HF-covered Si(111)-(2×2) adatom–rest-atom reconstruction (2.0 HF per nm², starting from the bare surface), removal of one surface atom as SiF(g), periodic surface cell, 1.53 nm² in area by rev-vdW-DF2//r2SCAN+rVV10 (remark: not checked against measurements; a rebuilt layer, which a real surface needn't reach; an upper bound) → E_removal (easiest site found, any ligands from the surface) 4.63 eV
amorphous indium gallium zinc oxide with an atomic ratio of In:Ga:Zn = 1:1:2, O atom (bonded to 1 In and 3 Zn; 3.32 Å from the defect) at an O vacancy (charge +2; the missing O was bonded to 2 In and 2 Zn; nearest metals Zn at 1.8 Å, In at 2.3 Å, In at 2.3 Å, Zn at 2.8 Å and Ga at 3.3 Å) by DFT-r2SCAN (remark: such values missed their lab check; a learned potential made the glass) → C_Q(¹⁷O) 1.25 MHz, EFG asymmetry parameter η 0.50
bare cubic TaN(100), distorted, surface Ta atom (bonded to 5 N, and to Cl of the adsorbate; 0.6 Å below the adsorbate-free surface's top heavy atom) beside the adsorbed product of the step MoO2Cl2 → MoO2Cl* + Cl*, coverage 0.65 per nm² by r2SCAN ΔSCF on r2SCAN+rVV10 geometries (remark: its lab check passed, but had no case like this; the thin slab distorts; the surface is metastable, as it has a lower form; the program warned about the relaxation's electronic state; the slab is probably too thin, so it may be 0.4 eV off; the product may have lower forms) → Ta 4f7/2 binding energy shift relative to the substrate peak 0.16 eV, Ta 4f7/2 initial-state shift vs. the substrate line 0.15 eV, final-state (screening) contribution to the Ta 4f7/2 binding energy shift from the substrate line 0.01 eV
clean GaN(10-10), ordered monolayer of the carboxylic acid C19H38O2 (R-COOH → RCOO* + H*, R = octadecyl, H* on a surface anion) by BEEF-vdW on rev-vdW-DF2 geometries (remark: this kind of calculation missed its lab check) → packing density with the lowest energy per molecule among 2.43, 3.04 and 4.06 3.04 molecules/nm²
aluminum nitride (AlN), Li_Al-C_N, charge 0, spin 1/2, about Cs symmetry, nucleus: Li with 3 N at 1.89 to 2.00 Å, part of the defect, 3.36 Å from the atom with the most spin by r2SCAN on HSE06 geometries (remark: this charge is never the stable one) → isotropic hyperfine constant a(⁷Li) 0.19 MHz, lithium-7 axial hyperfine parameter (A∥ − a_iso)/2 0.55 MHz, ⁷Li quadrupolar coupling constant CQ -0.50 MHz, ∫(ρ↑ − ρ↓) dV over the atom's Voronoi cell 0.000 electrons
aqueous cleavage of the Si-N bond of Si(SiH3)2(NH2)-NHSiH3 (a cluster model of silicon-rich nitride) by water, in neat water with 3 additional explicit waters, associative route by ωB97M-V/SMD//B3LYP-D4 (remark: this method missed its lab check; ωB97M-V's Si-N barriers are far below those from measured etch rates) → maximum Gibbs energy rise from the reactants or any minimum to a later transition state at 25 °C 77.8 kJ mol⁻¹, log10(k_Eyring/s⁻¹) per bond at 25 °C in pure water -0.8
gaseous ReCl5, name: rhenium pentachloride by G0W0@ωB97X-D3(BJ)//ωB97X-D3(BJ) (remark: not checked against measurements) → ionization energy of occupied level 13, counted from the highest, degenerate levels grouped 15.5 eV, ionization energy of occupied level 14, counted from the highest, degenerate levels grouped 24.5 eV, ionization energy of occupied level 15, counted from the highest, degenerate levels grouped 24.9 eV, ionization energy of occupied level 16, counted from the highest, degenerate levels grouped 25.9 eV, ionization energy of occupied level 17, counted from the highest, degenerate levels grouped 26.4 eV
ferroelectric orthorhombic hafnium oxide, Ta_Hf-Al_Hf, charge -1, spin 1/2, about C1 symmetry, nucleus: O with 1 Ta at 2.04 Å and 2 Hf at 2.10 to 2.15 Å, 2.04 Å from the atom with the most spin by DFT-HSE06 (remark: the electron may be partly the host's own) → smallest-magnitude principal value of the ¹⁷O hyperfine tensor -4.61 MHz, intermediate-magnitude principal value of the ¹⁷O hyperfine tensor 7.36 MHz, principal component of A(¹⁷O) with the largest absolute value 8.54 MHz, core contribution to the ¹⁷O Fermi contact term 1.39 MHz